{"formula": "MoCl4* dissociation to MoCl3* + Cl* on O/Mo(110) with 6.2 O atoms/nm²", "case": "slab area 1.12 × 10⁻¹⁴ cm² per cell", "xc": "RPBE//rev-vdW-DF2", "remark": "the layer rearranges into a higher form than its reference, and a lower one may exist; it may split as it lands", "activation barrier from the adsorbed reactant [eV]": 0.48}
{"formula": "CH4* → CH3* + H* over Rh(111) with a CH3 precoverage of 6.0 per nm²", "case": "slab area 1.01 × 10⁻¹⁴ cm² per cell", "xc": "rev-vdW-DF2", "remark": "this method missed its lab check on clean surfaces' barriers; the search may have missed a lower arrangement of the layer", "activation barrier from the adsorbed reactant [eV]": 0.80, "reverse activation barrier from the separately adsorbed products [eV]": 0.62, "energy of the transition state relative to the gas-phase reactant [eV]": 0.64, "energy of the transition state less that on the clean surface, both relative to the gas [eV]": 0.16}
{"formula": "HCO* dissociation to CH* + O* at the (0001) surface of ruthenium", "xc": "rev-vdW-DF2", "remark": "this method missed its lab check", "activation barrier from the adsorbed reactant [eV]": 0.81}
{"formula": "C2H2(ads) → 2 CH(ads) on Al3Ti(110) with Al termination", "xc": "rev-vdW-DF2", "remark": "this method missed its lab check", "activation barrier from the adsorbed reactant [eV]": 0.77, "energy of the transition state relative to the gas-phase reactant [eV]": -1.51}
{"formula": "reaction AlH2(Cp)* → AlH(Cp)* + H* on Al-terminated θ-CuAl2(001)", "xc": "rev-vdW-DF2", "remark": "this method missed its lab check; the saddle is mainly another motion than the bond's breaking", "activation barrier from the adsorbed reactant [eV]": 0.62, "energy of the transition state relative to the gas-phase reactant [eV]": -1.13}
{"formula": "the reaction tmm* → CH2C(CH)CH2* + H* on Si-terminated tetragonal MoSi2(112)", "case": "tmm: trimethylenemethane", "xc": "optB88-vdW//rev-vdW-DF2", "remark": "the same calculation in rev-vdW-DF2 missed its lab check", "activation barrier from the adsorbed reactant [eV]": 1.33}
{"formula": "N(CH3)2* dissociation to CH3NCH2* + H* at the (111) surface of iridium", "xc": "rev-vdW-DF2", "remark": "this method missed its lab check", "activation barrier from the adsorbed reactant [eV]": 0.39}